Simulation summary

At the optB88-vdW//rev-vdW-DF2 level, an adlayer of AlCl on Al-terminated RuAl(100) (1.07 nm² cell) (remark: not checked against measurements; lies above a mixture of thinner and denser layers in rev-vdW-DF2) shows an average adsorption energy per adsorbate at a coverage of 1.9 nm⁻² (negative if bound) of -1.87 eV.

At the r²SCAN+rVV10//rev-vdW-DF2 level, the CH3 adlayer on the Si-terminated NbSi2(10-12) surface (simulation cell of 1.53 nm² in the surface plane) (remark: not checked against measurements) shows an average adsorption energy per adsorbate at a coverage of 0.7 nm⁻² (negative if bound) of -2.52 eV, an average adsorption energy per adsorbate at a coverage of 2.6 nm⁻² (negative if bound) of -2.48 eV, an average adsorption energy per adsorbate at a coverage of 3.9 nm⁻² (negative if bound) of -2.44 eV and an average adsorption energy per adsorbate at a coverage of 5.2 nm⁻² (negative if bound) of -2.42 eV.